First-principles data

RPBE run on grain boundary diffusion of O in bcc Nb along the Σ5(210)[001] symmetric tilt boundary (remark: the same calculation in r2SCAN missed its lab check) finished: energy barrier for interstitial oxygen migration parallel to [001] = 0.95 eV, energy barrier for interstitial oxygen migration parallel to [1-20] = 1.41 eV
DFT-r2SCAN run on O diffusion along the coincidence interface of Mo(110) with N-terminated WC-type TaN(0001), domain-matched at 15:14 surface unit cells, 0.4° twist, TaN carrying strains of 1.4% and -0.7% (remark: this method missed its lab check; an idealized interface; metastable, as the host can rebuild around the defect) finished: energy barrier for interstitial oxygen migration parallel to [-111] = 2.24 eV, energy barrier for interstitial oxygen migration parallel to [1-12] = 1.92 eV